Task: estimate the rev-vdW-DF2//r2SCAN+rVV10 result for the reaction [C6H6N]* + HfCl4 → Cl* + [C6H6N]HfCl3 at a full inhibitor layer of aniline (bound by aniline + OH* → C6H6N* + H2O; 4.2 per nm²), less one molecule per cell, on model native oxide of Cu: Cu₂O(100), bridging OH coverage 5.6 per nm² (1.43 nm² supercell) (remark: not checked against measurements; a surface atom is drawn up, over an unknown barrier; from a constrained structure, not a true saddle; the products lie above the transition state).
Answer: TS energy relative to separated reactants 0.04 eV

Q: What does r2SCAN+rVV10 give for w-GaN:Gd with Gd at 16.7% of cation sites (biaxially strained (-2%) (0001) film, single Ga₄₀Gd₈N₄₈ SQS, coherent polarization reversal through the layered hexagonal phase) (remark: 4f levels left out)?
A: The volume per cation site at the transition state is 25.39 Å³, the c/a ratio at the transition state is 1.749 and the theoretical bandgap (at the transition state) is 1.8 eV.